clean (10-10) surface of AlN, reaction Al(CH3)3(g) → Al(CH3)2* + CH3* (dissociative adsorption; Al(CH3)2 goes to the N atom and CH3 to the Al atom) at two top atoms that face each other across a trough (bare Al and bare N), A = 1.23 nm² per surface cell by RPBE//r2SCAN+rVV10 (remark: r2SCAN+rVV10 missed its lab check on barriers; the saddle may be that of another motion) => forward reaction barrier from the adsorbed state 0.46 eV, transition state energy with respect to the isolated reactants -1.23 eV, reverse barrier height E_b,rev 0.78 eV
Rh(CH2CHCH2)(CO)2 adsorbed on Si-terminated MnP-type RhSi(011) (axes b < a < c) precovered with 3.8 N(CH3)2 per nm², 1.58 nm² cell by rev-vdW-DF2 (remark: this method missed its lab check on clean surfaces) => adsorption energy ΔE_ads (exothermic negative) -2.14 eV, ΔE_ads relative to the clean surface (positive = weaker adsorption) 0.68 eV
the reaction SiCl2SiCl3* → SiCl3* + SiCl2* on Si-terminated HfSi(210) (axes b < c < a) by harmonic transition-state theory on r2SCAN+rVV10//rev-vdW-DF2 (remark: the same calculation in rev-vdW-DF2 missed its lab check on barriers; the saddle is mainly another motion than the bond's breaking; further bonds break past the saddle) => log10 of the forward rate constant in s⁻¹ at 200 °C 1.8, log10 of the forward rate constant in s⁻¹ at 300 °C 3.9, log10 of the forward rate constant in s⁻¹ at 400 °C 5.4, common logarithm of the rate constant of the back reaction in s⁻¹ per site, at 300 °C and unit coverages -2.1
Ga-Zn-O in the amorphous phase (Ga:Zn at. ratio 1:5), Zn atom (neighbours O at 1.88, 1.89 and 1.94 Å; nearest metal Zn at 2.80 Å; 2.35 Å from the defect) at an O vacancy (charge +2; the missing O was bonded to 1 Ga and 3 Zn; nearest metals Zn at 1.8 Å, Zn at 2.1 Å, Zn at 2.3 Å, Ga at 2.5 Å and Zn at 3.2 Å) by LAK on r2SCAN geometries (remark: such values missed their lab check; a learned potential made the glass) => ⁶⁷Zn quadrupole coupling constant (C_Q) 53.9 MHz, EFG asymmetry parameter η 0.33
theta-Al2O3 (space group C2/m), hydrogen-gallium pair (H_{i}–Ga_{Al}), charge +1, C1 symmetry, local vibrational mode: the highest of 3, mainly a stretch of O-H by r2SCAN (remark: rough, as the stretch pulls hard on its neighbours) => H→D isotope shift of the defect's harmonic vibrational frequency -444.1 cm-1, H/D wavenumber ratio in the harmonic approximation on deuteration of the defect 1.334, change in harmonic vibrational frequency on ¹⁸O labelling of one ¹⁶O lying 1.09 Å from the H of the defect -7.4 cm-1
hexagonal La2O3 (space group P-3m1), nickel incorporated on the lanthanum sublattice (Ni_{La}), μ_tot(q = 0) = 3 μB, μ_tot(q = -1) = 2 μB by HSE06 (remark: the carrier changes its orbital on the way; the host also self-traps holes; such barriers missed their lab check, and real ones can be far lower) => Marcus barrier for hole capture in charge state -1 0.02 eV
H/Ge(100)-(2×1) (1 ML, one H per dimer atom), O atom (in HO3; bonded to H and O) of reacted O3 (turned into HO3 (with H from the slab, on Ge)), at a coverage of 0.78/nm² by r2SCAN on r2SCAN+rVV10 geometries (remark: other products may be lower) => Bader effective charge of oxygen in the ground state -0.60 e
Ga-Zn-O in the amorphous phase (Ga:Zn at. ratio 1:1), Ga atom (bonded to 4 O; 2.98 Å from the defect) at interstitial H (charge -1; as H on metal; nearest metals Zn at 1.6 Å, Ga at 1.8 Å, Zn at 2.4 Å, Ga at 3.0 Å and Zn at 3.1 Å) by r2SCAN (remark: such values missed their lab check; a learned potential made the glass; usually not the lowest form at this charge) => C_Q (e²qQ/h) of ⁷¹Ga 13.2 MHz, EFG asymmetry parameter η 0.69
gaseous PtMe3(NH2), name: amidotrimethylplatinum by ωB97M-V without VV10//ωB97X-D3(BJ) => dipole moment μ 0.08 D
GaAs (space group F-43m), ordered alloy formed by replacing 1 out of every 8 As atoms with Sb, neutral Ga8As7Sb supercell, space group F-43m, uniaxial tension along [111], all other stress components relaxed by PBEsol (remark: not checked against measurements; earlier instabilities weren't tested) => ideal strength in tension (first peak of the true stress vs. strain curve) 11.9 GPa, engineering strain corresponding to the ideal tensile strength 15 %, ideal tensile strength change (σ_alloy − σ_host)/σ_host -7.1 %
near-interface regular Zr–O bond, a-ZrO2 on a-Al2O3, 1.3 Å into the amorphous ZrO2 from interface 1, total charge 0, reaction: Zr-O + H2 → Zr-H + H-O by r2SCAN + harmonic transition-state theory (remark: one path at one site in one model; only H's modes are counted; no tunnelling; not checked against measurements) => factor by which the forward reaction is faster with hydrogen than with deuterium at 125 °C 3.0, factor by which the forward reaction is faster with hydrogen than with deuterium at 400 °C 2.3, k_H/k_D for the reverse reaction at 125 °C 3.1, k_H/k_D for the reverse reaction at 400 °C 2.1
Si4O5N2 (amorphous), reaction Si-O + H2 → Si-H + H-O of one molecule with one Si-O bond, lowest value found among bonds of this type by rev-vdW-DF2 on r2SCAN+rVV10 geometries (remark: the same calculation in r2SCAN+rVV10 missed its lab check on reaction energies; a learned potential made the glass) => energy of the product minus that of the free molecule plus the empty glass -0.06 eV
ordered Hf0.5Zr0.5O2 (space group Pc), tungsten-aluminum pair (W_{Hf}–Al_{Zr}), polar orthorhombic phase, Hf and Zr in alternate (001) planes, charge -3, spin 1, about C1 symmetry, nucleus: Zr with 7 O at 2.04 to 2.29 Å, 3.44 Å from the atom with the most spin by r2SCAN on HSE06 geometries (remark: hardly checked against measurements for such a metal; the isotropic part is numerically unsure by about 3 MHz; the isotropic part lacks core polarization; in a test radical the isotropic part was over 25% off the all-electron value) => isotropic ⁹¹Zr HFCC -6.07 MHz
α-quartz GeO2 (space group P3_121), potassium at an interstitial site (K_{i}), in the lowest-energy configuration along its migration path by r2SCAN (remark: not checked against measurements) => Ω_rel for q = +1 with E_F at the valence-band maximum 32.4 Å^3, charge-state +1 relaxation volume, Fermi level pinned to the conduction band edge 39.1 Å^3
TiN (space group Fm-3m), ordered alloy formed by replacing 1 out of every 8 N atoms with Cl, neutral Ti8N7Cl cell of symmetry Fm-3m, in tension along [100], other stresses relaxed by r2SCAN (remark: not checked against measurements; earlier instabilities weren't tested; the pure host has one before its peak) => ideal strength in tension (first peak of the true stress vs. strain curve) 26.3 GPa, engineering strain corresponding to the ideal tensile strength 17.5 %, ideal tensile strength change (σ_alloy − σ_host)/σ_host -17.4 %
a-In-W-Zn-O (In:W:Zn = 3:1:2) containing an H_i defect, 155-atom supercell, sample 5 by HSE06 (relaxed in HSE06) + transition-state theory with r2SCAN prefactors (remark: a learned potential made the glass; the activation energy is too high, to judge by measurements on In-Ga-Zn oxides) => lg(D / cm² s⁻¹) at 100 °C for q = +1 -17.9, lg(D / cm² s⁻¹) at 200 °C for q = +1 -14.5, lg(D / cm² s⁻¹) at 300 °C for q = +1 -12.3, lg(D / cm² s⁻¹) at 400 °C for q = +1 -10.8